DFT results

With HSE06 hybrid DFT, we obtain for Cs2GeCl5Br [I4mm] ([110] axis strained uniaxially by +0.8%) a computed band gap of 3.23 eV.